N(CH3)2* decomposition to CH3NCH2* + H* on the Si termination of C49-TiSi2(021) in the a < c < b cell setting
functional: harmonic transition-state theory on rev-vdW-DF2
remark: this method missed its lab check on barriers
200 °C forward rate constant, log10(k/s⁻¹): -0.1
300 °C forward rate constant, log10(k/s⁻¹): 2.2
400 °C forward rate constant, log10(k/s⁻¹): 3.8
log10 of the site-normalized backward rate constant in s⁻¹ at unit coverages, 300 °C: 4.1

isolated neutral Si–Tc atom pair, lowest electronic state found, relative to the separated-atom limit
functional: scalar-relativistic Hartree-Fock
remark: not checked against measurements
interaction potential at an internuclear distance of 1.1 Å: 68.28 eV
interaction potential at an internuclear distance of 1.2 Å: 44.16 eV
interaction potential at an internuclear distance of 1.3 Å: 28.59 eV
interaction potential at an internuclear distance of 1.4 Å: 18.39 eV
interaction potential at an internuclear distance of 1.5 Å: 11.53 eV
interaction potential at an internuclear distance of 1.6 Å: 7.108 eV

isolated neutral He–Ba atom pair, most stable electronic state found within the spin-unrestricted approach
functional: scalar-relativistic CCSD(T)
remark: unlike r2SCAN's
2M_S at R = 0.1 Å: 0.00
2M_S at R = 0.2 Å: 0.00
2M_S at R = 0.25 Å: 0.00
2M_S at R = 0.3 Å: 0.00
2M_S at R = 0.7 Å: 0.00
2M_S at R = 0.8 Å: 0.00

HfO2:Zr (Pca2₁, Zr on 50% of cation sites), zero external stress, random alloy modelled by one Hf16Zr16O64 SQS
functional: r2SCAN+rVV10
mass per unit volume: 8.272 g/cm^3
effective phonon frequency of the polar modes: 310 cm⁻¹

gaseous SnClI2, name: chlorodiiodotin
functional: ωB97M-V//ωB97X-D3(BJ)
I 5p character of the vertically ionized orbital: 40 %
Sn 5p character of the vertically ionized orbital: 24 %
Sn 5s character of the vertically ionized orbital: 22 %
Cl 3p character of the vertically ionized orbital: 10 %
r_rms (ionized orbital, vertical ionization): 2.4 Å

HCl adsorbed on Cl-precovered Ru(0001) with 6.9 Cl atoms per nm², 1.02 nm² of surface per periodic cell
functional: r2SCAN+rVV10//rev-vdW-DF2
remark: the same calculation in rev-vdW-DF2 missed its lab check on clean surfaces; an adsorbed state may be short-lived
adsorption energy, with more negative values meaning stronger binding: -0.20 eV

the gas-phase reaction Al(N(CH3)2)2(iPr-amd) → Al(CH3CH(CH2)NC(CH3)NCH(CH3)CH3)(N(CH3)2) + HN(CH3)2, iPr-amd: N,N'-diisopropylacetamidinate
functional: ωB97M(2)//PBE0-D3(BJ)
remark: the same calculation in ωB97M-V missed its lab check on main-group barriers
enthalpy of activation at 298 K for a single step: 215.8 kJ mol⁻¹

fluorinated monoclinic HfO2(-111) surface with 18.3 F atoms per nm², one impact of a neutral 35 eV Ar atom, incident along the normal, aimed at a point 0.1 Å from the highest Hf atom, on a line that passes 0.54 Å from F 1.8 Å above the top and 0.10 Å from Hf at the top, slab at 0 K, depths below the host's highest atom, negative above it
functional: r2SCAN molecular dynamics
remark: one trajectory, not a mean
projectile kinetic energy at 1 fs: 35.01 eV
projectile kinetic energy at 6 fs: 34.85 eV
projectile kinetic energy at 11 fs: 32.99 eV
projectile kinetic energy at 16.5 fs: 22.10 eV
projectile kinetic energy at 19.1 fs: 15.08 eV
projectile kinetic energy at 24.9 fs: 9.29 eV

clean GaAs(001)-c(4×4)β surface, reaction H2(g) → H* + H* (dissociative adsorption) at the two atoms of one dimer (bare As and bare As), middle dimer of the dimer group, 1.28 nm² slab cell
functional: HSE06-D3(BJ)//r2SCAN+rVV10
remark: not checked against measurements; other bonds change too
reaction energy with the separated reactants as the zero of energy, to the product: 1.10 eV

MoO2Cl2* + H* → MoO2Cl* + HCl* on Mo(321) (10.8 H/nm² precoverage), 1.11 nm² of surface per periodic cell
functional: optB88-vdW//rev-vdW-DF2
remark: the same calculation in rev-vdW-DF2 missed its lab check on clean surfaces' barriers; the layer rearranges into a higher form than its reference, and a lower one may exist; only an estimate, as no saddle converged; the clean surface's value is doubtful
transition-state energy relative to that on the clean surface, both referenced to the gas phase: 1.51 eV

amorphous indium-gallium oxide (1:1 In:Ga), In atom (bonded to 6 O; 2.73 Å from the defect) at interstitial H (charge -1; as a hydroxyl; nearest metals Ga at 2.6 Å, In at 2.6 Å, In at 2.6 Å, In at 2.7 Å and In at 3.2 Å)
functional: DFT (r2SCAN)
remark: such values missed their lab check, which had only other elements; a learned potential made the glass; it may ionize in a larger cell; metals trap two of the electrons, and in HSE06 such forms are almost never as stable as charge +1
C_Q(¹¹⁵In): -97 MHz
asymmetry parameter η of the electric field gradient tensor: 0.33

(Be, H) co-doped rutile TiO2 (1 Ti-site Be and 2 interstitial H in 8 f.u.), most stable of the configurations considered, sp. gr. P1, a ≤ b (ideal rutile axes), single domain at 0 K, cell fixed at its stress-free shape and volume
functional: r2SCAN+rVV10 with PBEsol's Born charges and ε∞
remark: this method missed its lab check; the rutile cell is partly reconstructed; the cell is polar, so this may be a frozen ferroelectric's response; undoped rutile TiO2 comes out much too soft
average total (electronic + ionic) dielectric constant: 53.4
static relative permittivity along the a axis: 47.7
static dielectric constant along b: 63.5
static permittivity parallel to the c axis: 48.9